GGA-PBEsol gives GeSi2N4 [R3m] a m_e* of 0.37 m_0.